Calculated properties

oxygen vacancy in amorphous In–Ga–Zn–O (In:Ga:Zn = 1:1:2) by r2SCAN + transition-state theory (remark: a learned potential made the glass; not checked against measurements) → SD over samples of the activation energy for defect diffusion (charge +2, 100–400 °C) 0.12 eV
a-In-Ga-Zn-O (In:Ga:Zn = 3:1:1) containing an H_i defect by HSE06 (relaxed in HSE06) + transition-state theory with r2SCAN prefactors (remark: a learned potential made the glass; the activation energy is too high, to judge by measurements) → SD over samples of the activation energy for defect diffusion (charge +1, 100–400 °C) 0.11 eV